Simulation summary

compound & space group & case & functional & remark & energy of substitution [eV] \\
\hline
NbMoAlC & P63mc & V substituting for Mo, 1 in 8 & DFT-PBEsol & - & -0.7 \\
In$_{8}$IrLa$_{2}$ & Cmmm, No. 65 & Hf substitutional on La (Hf$_{La}$), on 1 of 6 sublattice sites & SevenNet-0 (machine-learned potential) & - & 1.7 \\
Bi3Sb3S4Te5 & P1 & Si substituting for Bi (next to 3 S and 3 Te), 1 in 6 & PET-OMat-S+D3(BJ) (machine-learned potential) & - & 0.3 \\
Al$_{8}$Mo$_{3}$ & C2/m, No. 12 & Au substitutional on Al (Au$_{Al}$) (site 4 of 4), on 1 of 24 sublattice sites & TM & doubtful: it includes the strain energy of another functional's geometry & 1.6 \\
Ge$_{3}$Sb$_{2}$SeTe$_{5}$ & P1, No. 1 & Sn substitutional on Ge (Sn$_{Ge}$) (site 2 of 3), on 1 of 9 sublattice sites & rVV10 & - & -0.3 \\
Zn$_{2}$Hg$_{2}$SeTe$_{3}$ & P-4m2, No. 115 & Sb substitutional on Zn (Sb$_{Zn}$), on 1 of 8 sublattice sites & BEEF-vdW & doubtful: it includes the strain energy of another functional's geometry & 1.8 \\
Ba3SrTa2O9 & P-3m1 & Zn substituting for Ta, 1 in 4 & hybrid DFT (HSE06) & doubtful: it includes the strain energy of another functional's geometry & 12.6 \\
δ-MoN & P63mc & Re substituting for Mo (site 1 of 2), 1 in 16 & PET-OMat-S (machine-learned potential) & - & 1.5 \\
AuRbTe & P6$_{3}$/mmc, No. 194 & As substitutional on Te (As$_{Te}$), on 1 of 8 sublattice sites & BLYP+D3 & doubtful: it includes the strain energy of another functional's geometry & 1.0 \\
CdIn2S2Se2 & C2 & Te substituting for S, 1 in 10 & r2SCAN+D3(BJ) & - & 0.7 \\
awaruite (FeNi$_{3}$) & - & Cd substitutional on Ni (Cd$_{Ni}$), on 1 of 24 sublattice sites & DFT (r2SCAN) & doubtful: it includes the strain energy of another functional's geometry & 1.6 \\
TlRuOCl$_{4}$ & - & S substitutional on Cl (S$_{Cl}$) in a sheet, on 1 of 16 sublattice sites & optPBE-vdW & doubtful: it includes the strain energy of another functional's geometry & 1.5 \\
SeS2 & P1 & Te substituting for Se (site 1 of 2), 1 in 12 & HSE06+D3(BJ) & doubtful: it includes the strain energy of another functional's geometry & 0.0 \\
Ga$_{3}$K & F222, No. 22 & Si substitutional on Ga (Si$_{Ga}$) (5-fold site), on 1 of 18 sublattice sites & DFT (LDA) & doubtful: it includes the strain energy of another functional's geometry & 0.6 \\
Ac2NOCl & P3m1 & I substituting for Cl, 1 in 9 & r2SCAN+rVV10+SOC & doubtful: it includes the strain energy of another functional's geometry & 1.4 \\
A15 trichromium silicide & - & In substitutional on Si (In$_{Si}$), on 1 of 8 sublattice sites & DFT (r2SCAN) & - & 3.5 \\